First-principles data

hexagonal CrSb (0001) contact on rhombohedral Ca$_2$PI (0001) / r2SCAN+rVV10 with HSE06 band edges (remark: this method failed a lab check: a barrier's change between two metals on one substrate) / electron barrier 0.504 eV / hole barrier 1.82 eV
trigonal SnSe$_2$ (0001)/fluorite ThO$_2$ (111) interface / r2SCAN+rVV10 / work of separation 0.471 J/m² / shortest distance across 3.39 Å / interface dipole -0.179 eV
cubic Rb$_3$AuO (100)/tetragonal BaSrTi$_2$O$_6$ (110) [perovskite (100)] interface, coincidence cell 2 / r2SCAN+rVV10 / shortest distance across 1.74 Å
orthorhombic Zn$_2$SnO$_4$ (010) [spinel (110)]/cubic BaSnO$_3$ (110) interface / r2SCAN+rVV10 / work of separation 2.19 J/m² / shortest distance across 2.00 Å / interface dipole -0.508 eV